orthorhombic Cu2HgGeSe2S2 (No. 42)
functional: DFT-r2SCAN
magnetic moment: 0.00 μB per atom

Rh3Sn (P63/mmc)
functional: DFT-r2SCAN
magnetic moment: 0.00 μB per atom